Computed values

crystal & symmetry & functional & result \\
\hline
N6 Pu1 Th3 & P$\bar{1}$ & r2SCAN & electron density of states mass 15 m_e; effective density of conduction states at 300 K 1.5e+21 per cm³; distance to the next conduction band of its spin 0.11 eV; hole mass 8.6 m_e; hole density of states mass 6.3 m_e; effective density of valence states at 300 K 4e+20 per cm³ \\
Au3 Ga2 Mg2 & C2/m & r2SCAN & wavelength (dip in reflectance) 560 nm; reflectance (dip in reflectance) 59 % \\
CrCo5Ir6 & Immm & r2SCAN & sizes of spin moments (with spin-orbit coupling, Cr) 2.46 μB; sizes of spin moments (with spin-orbit coupling, Ir) 0.52 μB; net spin moment (with spin-orbit coupling) 9.74 μB per formula unit \\
La2 Mg1 O6 Sn1 & R$\bar{3}$ & r2SCAN & distance to the next valence band 0.08 eV \\
In2 Mg1 P2 & P6$_{3}$/mmc & r2SCAN & bulk modulus 63 GPa \\
Ba1 O6 Sr2 U1 & Pc & r²SCAN shifted to the HSE06 gap + SOC & refractive index at long wavelengths 1.91; electronic permittivity 3.64; refractive index at 589 nm 1.94; birefringence at long wavelengths 0.021; birefringence at 589 nm 0.022; Abbe number 35 \\
Hf3 N1 Zn1 & Cmcm & r2SCAN & states at Fermi level with spin-orbit coupling 0.61 per eV per atom; cohesive energy with spin-orbit coupling 5.85 eV/atom \\
La1 Sr3 & P$\bar{6}$m2 & r2SCAN & site moments (La) 0.30 μB \\